r2SCAN gives an O vacancy near the interface, SiO2 on Si3N4 (4.1 Å from interface 2 in a-SiO2, coordinated by 2 Si) (remark: one site in one model; shallow levels aren't counted; includes a wider rearrangement of the stack) a stable charge state q at EF = EV (amorphous Si3N4) of 2 e and a stable defect charge for the Fermi level at the bottom of the conduction band of amorphous Si3N4 of -2 e.